DFT results

We ran ωB97X-D3(BJ) on gaseous nBuSH⁺ (doublet, cation of: 1-butanethiol) and found that its highest CH2 group spin population (Hirshfeld) is 0.08 and its Hirshfeld spin population on the SH group is 0.72.